Q: What does hybrid DFT (HSE06) give for the (10-11) surface of Mg7In2 [P-31m] (8.1 Å film)?
A: The calculated band gap is 0.0 eV.

Task: estimate the HSEsol result for BrCs4H3 [Pmmm, no. 47].
Answer: calculated band gap 3.4 eV

Task: estimate the MS2 result for AlGaMgSe2Te2 [C2, no. 5].
Answer: calculated band gap 2.0 eV

Q: What does DFT (r2SCAN) give for As8Be2Cd2Pb3Sn [C2, no. 5]?
A: The calculated band gap is 0.0 eV.

Q: What does HSEsol give for GeInLa2 [Amm2, no. 38]?
A: The calculated band gap is 0.0 eV.

Task: estimate the DFT (PBEsol) result for Ba2LaO6Rh(1 1 0) [Fm-3m, no. 225] (film thickness 6.0 Å).
Answer: calculated band gap 0.2 eV

Q: What does HSE06+D3 give for a two-dimensional crystal of S3Se3TiZr2 [Cm, no. 8] (2L)?
A: The calculated band gap is 0.9 eV.

Q: What does DFT (PBEsol) give for ordered Ba0.25Sr0.25Ca0.5Te2 [P422, no. 89]?
A: The calculated band gap is 0.0 eV.

Q: What does WC give for Sc2RuPd [P4/mmm]?
A: The calculated band gap is 0.0 eV.

Q: What does hybrid DFT (HSE06) give for Ru4ScSn3 [I4/mmm, no. 139]?
A: The calculated band gap is 0.0 eV.

Q: What does hybrid DFT (HSE06) give for InO3Sb [R3c, no. 161] (remark: doubtful)?
A: The calculated band gap is 4.1 eV.

Task: estimate the DFT (r2SCAN) result for a (010)-oriented film of Al2CoNi2Ti (film thickness ~12 Å, plane indexed on the ordered lattice, Si replacing the outermost Al atoms).
Answer: calculated band gap 0.0 eV

Q: What does HISS+SOC give for a two-dimensional crystal of BBiCaS4 [C2/m, no. 12] (1 monolayer)?
A: The calculated band gap is 3.2 eV.

Task: estimate the DFT (PBEsol) result for the (11-20) surface of Sc4Pt2AuAg [R-3m] (7.0 Å film).
Answer: calculated band gap 0.0 eV

Task: estimate the DFT (r2SCAN) result for BiMnSbSc3Zr3 [P-6, no. 174].
Answer: calculated band gap 0.0 eV

Task: estimate the hybrid DFT (HSE06) result for the (100) surface of In4PAs2Sb [I-42m] (9.2 Å film).
Answer: calculated band gap 0.0 eV

Q: What does DFT (PBEsol) give for MgN4Zr3(1 0 0) [I4/mmm, no. 139] (film thickness 4.5 Å)?
A: The calculated band gap is 0.0 eV.

Task: estimate the DFT (PBEsol) result for Mg2ZnZr2 [I4/mmm, no. 139].
Answer: calculated band gap 0.0 eV

Q: What does DFT (r2SCAN) give for AlCuPtTi [F-43m, no. 216]?
A: The calculated band gap is 0.0 eV.

Q: What does DFT (r2SCAN) give for BiIn2P(1 1 0) [I-42d, no. 122] (film thickness 8.9 Å)?
A: The calculated band gap is 1.0 eV.

Q: What does HSE12s give for Ag7Au3(1 0 0) [C2/m, no. 12] (film thickness 7.9 Å)?
A: The calculated band gap is 0.0 eV.

Q: What does hybrid DFT (HSE06) give for Ir6Nb7(10-11) [R-3m, no. 166] (film thickness 13.4 Å)?
A: The calculated band gap is 0.0 eV.

Task: estimate the hybrid DFT (HSE06) result for Hf4N5Nb(0 0 1) [I4/m, no. 87] (film thickness 6.7 Å).
Answer: calculated band gap 0.0 eV

Q: What does HISS give for ordered MgSe0.5Te0.5(1 1 0) [I-42d, no. 122] (film thickness 4.4 Å)?
A: The calculated band gap is 4.1 eV.